Calculated properties

compound & space group & case & method & remark & result \\
\hline
Sr$_3$Sc$_2$O$_6$ & I4/mmm & +1.2% (001) biaxial strain & DFT-HSE06 & - & calculated E$_g$^dir 4.089 eV \\
TiIr$_3$ & Pm$\bar{3}$m & lattice parameters set to TiNi$_3$ values & HSE12s & - & density of electronic states g(E) within roughly 0.2 eV on either side of the Fermi level 0.365 states/eV per atom; Fermi velocity averaged over the Fermi surface 7.696 10⁵ m/s \\
Co$_3$RhO$_8$ & R$\bar{3}$m & - & rVV10 & doubtful & ΔH$_f$ -0.9 eV per atom \\
PbZn$_3$TeSe$_3$ & Pm & - & DFT-PBEsol & - & volume 26 Å³ per atom \\
AlSbO$_4$ & Cmcm & lattice parameters set to AlAsO$_4$ values & TASK & - & calculated E$_g$^dir 2.902 eV \\
TiNiIrSn & I$\bar{4}$m2 & - & DFT-PBEsol & - & magnetization M 0.2 μB/atom \\
Ca$_2$Pb$_3$O$_8$ & C2/m & at 10 gigapascals & DFT-r2SCAN & - & minimum optical phonon frequency ω$_{min}$ at the Γ point (imaginary modes negative) 68.50 cm-1; ε$_∞$ (isotropic average) 4.174; directionally averaged long-wavelength refractive index 2.043 \\
Sc3In2AlN6 & Amm2 & - & DFT-HSE06 & - & ΔH$_f$ -1.1 eV per atom \\
HfZrTiTe5S & P1 & - & r²SCAN+D3(BJ) & - & volume 29 Å³ per atom \\
La$_2$TaNb$_3$Au$_4$ & C222 & - & DFT-HSE06 & - & density of electronic states g(E) within roughly 0.2 eV on either side of the Fermi level 1.009 states/eV per atom \\
Ag2ZnGeTe4 & I-4 & - & PBE0 & - & calculated E$_g$^dir 1.459 eV \\
Ga2In2As3Sb & Fmm2 & - & DFT-PBEsol & - & ΔH$_f$ -0.2 eV per atom \\